According to r²SCAN+SOC, a neutral missing zirconium atom in Y₃ZrRh₄ [P4/mmm, no. 123] (relative to the pure elements, supercell of 32 atoms) (remark: doubtful: it includes the strain energy of another functional's geometry) has a defect formation enthalpy ΔHf of 3.33 eV.